Cd2(SO4)(OH)2 in C2/c by r2SCAN shifted to the HSE06 gap => photon energy at which the direct absorption coefficient reaches 1 μm⁻¹ 5.35 eV, theoretical absorption threshold measured from the band-gap energy 0.78 eV, photon energy at which the direct absorption coefficient reaches 10 μm⁻¹ 6.45 eV, direct optical absorption coefficient α at λ = 589 nm 0.00 per μm, η_max of an ideal 0.5 μm thick solar cell (direct transitions only) 0.0 %
langasite-type Sr3Ga3TaSi2O14 by r2SCAN shifted to the HSE06 gap => photon energy at which the direct absorption coefficient reaches 1 μm⁻¹ 5.92 eV, theoretical absorption threshold measured from the band-gap energy 0.10 eV, photon energy at which the direct absorption coefficient reaches 10 μm⁻¹ 6.10 eV, direct optical absorption coefficient α at λ = 589 nm 0.00 per μm, η_max of an ideal 0.5 μm thick solar cell (direct transitions only) 0.0 %
SrBi4Si3O13 in P63 by r2SCAN shifted to the HSE06 gap => photon energy at which the direct absorption coefficient reaches 1 μm⁻¹ 5.06 eV, theoretical absorption threshold measured from the band-gap energy 0.18 eV, photon energy at which the direct absorption coefficient reaches 10 μm⁻¹ 5.20 eV, direct optical absorption coefficient α at λ = 589 nm 0.00 per μm, η_max of an ideal 0.5 μm thick solar cell (direct transitions only) 0.0 %
CsNa4Br5 in C2/m by r2SCAN+rVV10 shifted to the HSE06 gap => photon energy at which the direct absorption coefficient reaches 1 μm⁻¹ 5.25 eV, theoretical absorption threshold measured from the band-gap energy 0.04 eV, photon energy at which the direct absorption coefficient reaches 10 μm⁻¹ 6.35 eV, direct optical absorption coefficient α at λ = 589 nm 0.00 per μm, η_max of an ideal 0.5 μm thick solar cell (direct transitions only) 0.0 %